formula & symmetry & functional & Fröhlich parameter max(αe, αh) with r²SCAN phonons \\
\hline
GaAlAs₂O₈ & P1̄, triclinic & r²SCAN's bands and phonons, by Fröhlich's formula & 4.5 \\
ErOF & Pnma, orthorhombic & r²SCAN's bands and phonons, by Fröhlich's formula & 4.6 \\
chalcopyrite AgAlS₂ & - & r²SCAN's bands and phonons, by Fröhlich's formula & 1.3 \\